First-principles data

When ZnCaGeO$_{4}$ (No. 63) is calculated with r2SCAN, the pressure coefficient of the band gap dE_g/dP is 28.1 meV/GPa, the computed band gap volume deformation potential is -3.34 eV, the computed direct-gap volume deformation potential a$_{V}$ is -3.34 eV and the bulk modulus of elasticity is 119 GPa.